| formula | symmetry | case | method | remark | result |
|---|---|---|---|---|---|
| DyPd₂Ga | No. 194 | - | GGA-PBE | 4f moments left out | net magnetic moment μ 0.00 Bohr magnetons per atom |
| Li5CuF6 | C2/m | - | HSE | - | formation enthalpy -2.69 eV atom⁻¹ |
| Li₄CuZnO₄ | No. 25 | - | r²SCAN | the magnetic order is undecided | maximum on-site magnetic moment 0.62 μB; magnetization 0.12 T; energy gain of the FM state over the most stable alternative spin configuration 1 meV per magnetic atom |
| HfCoH₆ | No. 12 | - | r²SCAN | - | formation enthalpy -0.14 eV atom⁻¹ |
| RbGd₃O₄F₂ | No. 11 | - | r2SCAN+rVV10 | - | formation enthalpy -3.64 eV atom⁻¹ |
| La₂NiCoO₆ | No. 14 | - | HSE | - | average volume per atom 11.4 A^3/atom |
| Ho3TaN4 | Pm-3m | - | r²SCAN | - | formation enthalpy -1.71 eV atom⁻¹ |
| ZrCuSi₂ | No. 129 | compare: mixture | PBEsol against the same mixture | - | E(compound) − E(competing-phase mixture) in PBEsol 19 meV/atom |